Computed values

Compound & Space group & Case & Functional & Result \\
\hline
KZnP & P6$_{3}$/mmc & - & r2SCAN+rVV10 with independent particles and HSE06's gap & IPA optical dielectric constant 6.75; difference in optical absorption threshold between polarizations 1.17 eV; maximum theoretical power conversion efficiency (PCE) of a solar absorber layer 500 nm thick 24.7 %; linear absorption coefficient at a wavelength of 589 nm 2.39 per μm \\
CsInBr$_{3}$ & Fm$\bar{3}$m & gap: HSE06, wavelength: 589, thickness: 500 & r2SCAN+rVV10 with independent particles and HSE06's gap & IPA optical dielectric constant 5.26 \\
SrCaSi & P4/nmm & - & r2SCAN with independent particles and r2SCAN's gap & IPA optical dielectric constant 10.98; difference in optical absorption threshold between polarizations 0.14 eV \\
monoclinic TlAsSe2 & Cm & gap: HSE06, wavelength: 589, thickness: 500 & r2SCAN with independent particles and HSE06's gap & IPA optical dielectric constant 17.07 \\